Formula & Case & Functional & Remark & Result \\
\hline
N$_{2}$O adsorbed on the Ir(111) surface & - & r2SCAN+rVV10//rev-vdW-DF2 & the same calculation in rev-vdW-DF2 missed its lab check on binding energies & harmonic free energy of adsorption at 10 Pa and 200 °C 0.41 eV; harmonic free energy of adsorption at 10 Pa and 300 °C 0.66 eV; harmonic free energy of adsorption at 10 Pa and 400 °C 0.90 eV \\
INT2 for Al–N bond cleavage in Al(OH)$_{2}$(H$_{2}$O)-NHAl(OH)$_{2}$(H$_{2}$O) (AlN cluster model) by aqueous HF$_{2}$⁻ & 3 further explicit waters, etchant at 1 mol/L, a path on which the metal first binds the new group; at this point: with the bond whole and a new group other than water on the metal & ωB97M-V/SMD//B3LYP-D4 & - & Al-N Wiberg bond order (bond to the leaving group) 0.44; intrinsic atomic orbital (IAO) charge on the Al center 1.53 e; leaving N atom charge (IAO) -1.05 e \\
α-cristobalite SiO$_{2}$(101) surface with a single-silanol density of 4.9 nm⁻² & reaction O-SiMe3* + AlCl3 → O-AlCl2* + SiMe3Cl (inhibitor's displacement; following O-H* + SiMe3(NMe2) → O-SiMe3* + HNMe2; the grafted Si is bonded to one O of the surface), 1.63 nm² cell & HSE06-D3(BJ)//r2SCAN+rVV10 & not checked against measurements; other bonds change too & reaction energy with both reactants and products at infinite separation -0.79 eV; reaction energy ΔE, separated reactants → adsorbed products (before desorption) -1.50 eV; energy cost of desorbing the gaseous product from the surface 0.71 eV \\
monoclinic zirconium(IV) oxide & $\mathrm{Sn_{Zr}}$ defect, neutral, 1e20 defects/cm³ & r2SCAN + T-matrix and Boltzmann transport & this method missed its lab check; the host's anharmonic force constants fit less well than usual & mean defect-induced phonon scattering rate at 1.5 THz 1.9 ns⁻¹; mean defect-induced phonon scattering rate at 2 THz 8.3 ns⁻¹; mean defect-induced phonon scattering rate at 3 THz 61 ns⁻¹; mean defect-induced phonon scattering rate at 4 THz 36 ns⁻¹; mean defect-induced phonon scattering rate at 6 THz 25 ns⁻¹; mean defect-induced phonon scattering rate at 8 THz 42 ns⁻¹ \\
gaseous IrCl(CO)3 & 10 Pa in 100 Pa of N2 & unimolecular rate theory on ωB97M(2)//PBE0-D3(BJ) & the same calculation in ωB97M-V missed its lab check on main-group rates & log10 of the upper limit to the total single-step unimolecular decomposition rate in s⁻¹ at 100 °C -3.4; log10 of the upper limit to the total single-step unimolecular decomposition rate in s⁻¹ at 200 °C 0.2; log10 of the upper limit to the total single-step unimolecular decomposition rate in s⁻¹ at 300 °C 2.3; log10 of the upper limit to the total single-step unimolecular decomposition rate in s⁻¹ at 400 °C 3.7; T(k$_{tot}$,upper = 0.01 s⁻¹) for one-step unimolecular decomposition 130 °C \\
a-InGaZnO$_{4}$ with OH coverage of 6.9 nm⁻² & C atom (bonded to 2 H, C and In; one of 3 alike) of intact adsorbed InEt3, coverage 0.86 per nm² & r2SCAN+rVV10 & one small patch, and a learned potential made the glass; the surface is metastable, as it has a lower form & minimum C–H bond length 1.09 Å; longest C–H bond length 1.10 Å; bonded C–C distance 1.53 Å; C-In bond distance 2.20 Å; Δz above the uppermost heavy atom of the adsorbate-free surface 1.7 Å \\
Bi on Se's site in free-standing monolayer 1T-PtSe2 & - & HSE06 & a hybrid suits the metal reservoir poorly; a lower bound, as the guest's own compounds aren't counted; not checked against measurements & defect formation energy in the neutral charge state, Pt-rich limit, elemental solid Bi reference 0.51 eV; defect formation energy in the neutral charge state, Se-rich limit, elemental solid Bi reference 1.28 eV \\
AlHBr$_{2}$* → AlHBr* + Br* on Mo(110) & - & r2SCAN+rVV10//rev-vdW-DF2 & this method puts whole depositions too far uphill; a bond is so stretched that an adsorbate may be little more than its pieces & energy change of the surface reaction, each species adsorbed on its own -0.66 eV \\